orthorhombic V5In (space group Cmmm); r²SCAN; mean Bader basin volume (V): 13.8 Å³; mean Bader basin volume (In): 20.6 Å³
monoclinic KLaTiS4 (space group P2_1/m); r2SCAN+rVV10; mean Bader basin volume (K): 21.7 Å³; mean Bader basin volume (La): 21.3 Å³; mean Bader basin volume (Ti): 9.8 Å³; mean Bader basin volume (S): 33.4 Å³
monoclinic K2Zn2CrSe4 (space group C2/m); r2SCAN+rVV10; mean Bader basin volume (K): 21.0 Å³; mean Bader basin volume (Zn): 13.8 Å³; mean Bader basin volume (Cr): 14.1 Å³; mean Bader basin volume (Se): 33.9 Å³
KSrPTe4 (space group P21/m); r2SCAN+rVV10; mean Bader basin volume (K): 23.1 Å³; mean Bader basin volume (Sr): 20.9 Å³; mean Bader basin volume (P): 19.6 Å³; mean Bader basin volume (Te): 47.4 Å³